With LDA, we obtain for Nb2WMoS8 (Cm) (-3.6% biaxial strain in the (100) plane) (remark: doubtful) a DOS near E_F (about ±0.4 eV) of 0.450 states/eV per atom.